Calculated properties

1. SiCl₂CH₃* on Co/Si-terminated CoSi(100): optB88-vdW//rev-vdW-DF2 (remark: the same calculation in rev-vdW-DF2 missed its lab check) E_form using CH₄, SiH₄, HCl and H₂ gases as references -2.92 eV
2. O vacancy near the interface of SiO₂ on Si₀.₇₅Ge₀.₂₅(110) strained to Si, 0.6 Å deep in amorphous SiO₂ from interface 2, site coordinated to 2 Si, EF = 0 measured from the Si₀.₇₅Ge₀.₂₅ VBM, molecular O₂ reference: DFT (r2SCAN) (remark: one site in one model; not checked against measurements) ΔEf, charge state +1 7.49 eV, ΔEf, charge state 0 4.55 eV
3. molecular O₂ trapped interstitially in an amorphous In/Ga/Zn oxide, In:Ga:Zn = 2:1:3, EF at CBM, vs. O₂(g), site bordering a void, molecular O₂ with S = 1 for q = 0, one O without metal bonds, the other with O–Zn bond length 2.19 Å: DFT (r2SCAN) (remark: a learned potential made the glass; not checked against measurements, and a related check on crystals missed; without dispersion; one site in one model) ΔEf (charge 0) 0.79 eV, ΔEf (charge -1) 0.11 eV, ΔEf (charge -2) -0.23 eV
4. SiH2N(C(CH3)(NCH3))(CH3) adsorbed on Si-terminated IrSi(011) (axes b < a < c): RPBE//rev-vdW-DF2 (remark: the same calculation in rev-vdW-DF2 missed its lab check) E_form using CH₄, NH₃, SiH₄ and H₂ gases as references 3.58 eV
5. an interstitial O2 molecule in amorphous InGaZnO4 of low density (5.24 g/cm³), mean over sites beside voids, Fermi level at the conduction band minimum, against O2 gas: hybrid DFT (HSE06) (remark: a learned potential made the glass; not checked against measurements, and a related check on crystals missed; without dispersion) ΔEf (charge 0) 0.11 eV, ΔEf (charge -1) -0.18 eV, ΔEf (charge -2) -0.54 eV
6. CH₂CCHCC* on Al/Rh-terminated RhAl(110): RPBE//rev-vdW-DF2 (remark: the same calculation in rev-vdW-DF2 missed its lab check) formation energy ΔEf with respect to gaseous CH₄ and H₂ 8.69 eV
7. Co(cyclo[C(CHCH3)CHCHCHCH])(EtCp) adsorbed on Si-terminated CoSi2(111) precovered with 16.1 Si per nm², 1.49 nm² cell: RPBE//rev-vdW-DF2 (remark: the same calculation in rev-vdW-DF2 missed its lab check on clean surfaces) energy of formation from Co(s), CH₄(g) and H₂(g) 16.51 eV, E_ads − E_ads(clean surface), positive if weaker -0.05 eV
8. F interstitial in amorphous In-Ga-Zn-O (In:Ga:Zn = 2:3:1), fluoride site at q = -1, F–In bond lengths 2.22 and 2.29 Å, Fermi level at the CBM, referenced to ½F₂: DD-PBE0 (remark: a learned potential made the glass; not checked against measurements; one site in one model) ΔEf (charge -1) -4.03 eV
9. F interstitial in amorphous In-Ga-Zn-O (In:Ga:Zn = 3:2:1), mean over 3 sites with 2 In around the defect's anion, Fermi level at the conduction band minimum, against ½F2: hybrid DFT (HSE06) (remark: a learned potential made the glass; not checked against measurements) ΔEf (charge -1) -3.11 eV
10. fluorine incorporated in place of oxygen in an amorphous In-Zn-O network (In-to-Zn ratio of 1 to 3), substituting for O that had Zn neighbors at 1.93, 2.02 and 2.03 Å and one In at 2.11 Å, Fermi energy at the conduction band edge, with respect to ½F₂ and ½O₂: HISS (remark: a learned potential made the glass; not checked against measurements; one site in one model) ΔEf (charge +1) -0.32 eV, ΔEf (charge -1) 0.81 eV
11. self-adatom on the (101̄2) surface of hexagonal close-packed ruthenium, in a larger cell of 128 sites, ideal cut, lowest-energy termination: DFT (r2SCAN) (remark: not checked against measurements; uses lower magnetic states in which it wasn't relaxed; may include the magnetism of the slab's underside) energy of formation, E_f, measured from the bulk 0.43 eV
12. interstitial Cl in amorphous Ga-Zn oxide (Ga:Zn = 1:5), at a site where it rests at charge -1 as a chloride ion, with Cl bonded to Zn at 2.38 Å, Zn at 2.42 Å, Zn at 2.57 Å, Zn at 2.74 Å, Fermi level at the conduction band minimum, against ½Cl2: HISS (remark: a learned potential made the glass; not checked against measurements; one site in one model; includes a lasting rearrangement of the glass) ΔEf (charge -1) -2.17 eV
13. SiFCH₃ on Si-terminated hexagonal MoSi₂(101̄1): rev-vdW-DF2 (remark: this method missed its lab check) E_form using CH₄, SiH₄, HF and H₂ gases as references -1.85 eV
14. Mo(C2H5)Cl3 adsorbed on Mo(110): r2SCAN+rVV10//rev-vdW-DF2 (remark: the same calculation in rev-vdW-DF2 missed its lab check; a bond is so stretched that an adsorbate may be little more than its pieces) formation energy w.r.t. Mo(s) + CH₄(g) + HCl(g) + H₂(g) -3.97 eV
15. (O₂)_i in a-InGaO (In:Ga = 2:1), at a site beside a void where it rests at charge 0 as a triplet O2 molecule, with O bonded to Ga at 2.33 Å, and O bonded to In at 2.41 Å, Fermi level at the conduction band minimum, against O2 gas: DD-PBE0 (remark: a learned potential made the glass; not checked against measurements, and a related check on crystals missed; without dispersion; one site in one model; includes a lasting rearrangement of the glass) ΔEf (charge -2) -0.16 eV
16. adsorbed HCO on the Si termination of C49-TiSi₂(021) (indexed with a < c < b): rev-vdW-DF2 (remark: this method missed its lab check) E_f [CH₄(g)/H₂O(g)/H₂(g) reference] 1.26 eV
17. MoCpN adsorbed on Mo/N-terminated β-Mo2N(001): rev-vdW-DF2 (remark: this method missed its lab check) formation energy w.r.t. Mo(s) + CH₄(g) + NH₃(g) + H₂(g) 4.57 eV
18. SiH₃SiH₂SiH₂ on Ru/Si-terminated RuSi(110) (CsCl prototype): RPBE//rev-vdW-DF2 (remark: the same calculation in rev-vdW-DF2 missed its lab check; an adsorbate has partly split) formation energy ΔEf with respect to gaseous SiH₄ and H₂ -1.91 eV
19. O interstitial in amorphous In-Ga-Zn-O (In:Ga:Zn = 1:3:2), site geometry at q = 0: peroxide, O(1)–Ga 1.87 Å, O(1)–Zn 2.06, 2.44 Å, O(2)–Zn 1.94, 1.99 Å, EF = EC, ½O₂ reference: DD-PBE0 (remark: a learned potential made the glass; not checked against measurements, and a related check on crystals missed; a single hole may be bound too weakly; one site in one model) ΔEf (charge -1) 0.24 eV
20. Al(CH2CHCH2)Cl adsorbed on Al/Ir-terminated IrAl(110): optB88-vdW//rev-vdW-DF2 (remark: the same calculation in rev-vdW-DF2 missed its lab check) formation energy w.r.t. Al(s) + CH₄(g) + HCl(g) + H₂(g) -0.64 eV
21. cyclic adsorbate cyclo[C(CH₂CH₃)CH₂CH₂CHCH] on a Ni(111) slab: RPBE//rev-vdW-DF2 (remark: the same calculation in rev-vdW-DF2 missed its lab check) formation energy ΔEf with respect to gaseous CH₄ and H₂ 7.71 eV
22. N adatom on Al-terminated Al₃Ti(110): optB88-vdW//rev-vdW-DF2 (remark: the same calculation in rev-vdW-DF2 missed its lab check) formation energy ΔEf with respect to gaseous NH₃ and H₂ -0.69 eV
23. an O vacancy in amorphous In-Ga-Zn oxide (In:Ga:Zn = 5:1:6), mean over 9 sites with 2 In + 2 Zn around the O site, Fermi level at the conduction band minimum, against ½O2: hybrid DFT (HSE06) (remark: a learned potential made the glass; not checked against measurements) ΔEf (charge +2) 2.56 eV
24. H interstitial near the amorphous HfO₂/amorphous SiO₂ interface, d = 2.5 Å from interface 2 into a-SiO₂, bonding: 1 O (q = +1), 1 Si (q = -1), EF = VBM of a-HfO₂, reference: molecular H₂: hybrid DFT (HSE06) (remark: one site in one model; not converged with the cell's size; not checked against measurements) ΔEf, charge state -1 3.98 eV